Computed values

- NiAs-type TiS: PET-OMAD-S (machine-learned potential) lowest Γ-point phonon frequency excluding acoustic modes (imaginary reported as negative) 238.3 cm⁻¹
- InNaO in P4/mmm: SevenNet-l3i5 (machine-learned potential) lowest Γ-point phonon frequency excluding acoustic modes (imaginary reported as negative) 62.22 cm⁻¹
- WRu in P-6m2: vdW-DF-C09 lowest Γ-point phonon frequency excluding acoustic modes (imaginary reported as negative) 119.3 cm⁻¹
- Ga4TeSe2S in P3m1: SevenNet-l3i5+D3(BJ) (machine-learned potential) lowest Γ-point phonon frequency excluding acoustic modes (imaginary reported as negative) 15.33 cm⁻¹